[r2SCAN with HSE06 band edges] Sr2VN3 (C2/c, No. 15), Tb atom occupying a Sr lattice site, 8f site at (0.25, 0.11, 0.42), most favorable growth conditions for the defect (remark: further charges may be stable): formation energy with the Fermi level at midgap = -0.50 eV
[r2SCAN with HSE06 band edges] Rb2Li14Pb3O14 (Immm, No. 71), Ba atom occupying a Rb lattice site, at the allowed chemical potentials that minimize its formation energy (remark: further charges may be stable): formation energy with the Fermi level at midgap = 0.15 eV
[r2SCAN with HSE06 band edges] ordered ZnSe0.8S0.2 (R3m, No. 160), H interstitial, at the allowed chemical potentials that minimize its formation energy: formation energy with the Fermi level at midgap = 1.98 eV
[r2SCAN+rVV10 with HSE06 band edges] CdSnAsP (I2_12_12_1, No. 24), C atom occupying a P lattice site, at the allowed chemical potentials that minimize its formation energy: formation energy with the Fermi level at midgap = 2.78 eV
[r2SCAN with HSE06 band edges] Sr4Cu2O7 (P2_1/c, No. 14), native O interstitial, μi fixed by the host's decomposition phases: formation energy with the Fermi level at midgap = 1.52 eV
[r2SCAN with HSE06 band edges] BaY2O4 (Pnma, No. 62), native O interstitial, at the allowed chemical potentials that minimize its formation energy (remark: further charges may be stable): formation energy with the Fermi level at midgap = 1.49 eV
[r2SCAN+rVV10 with HSE06 band edges] SrAs (P-62m), C on As's site, site 2e at 0 0 0.3, in the growth that favours it most: formation energy with the Fermi level at midgap = 3.61 eV
[r2SCAN with HSE06 band edges] HfTiO4 (I-4m2), O vacancy, site 4e at 0 0 0.21, in the growth that favours it most (remark: further charges may be stable; By its imaginary polar vibration the perfect crystal would distort at 0 K, and these numbers are for the undistorted form): formation energy with the Fermi level at midgap = -1.89 eV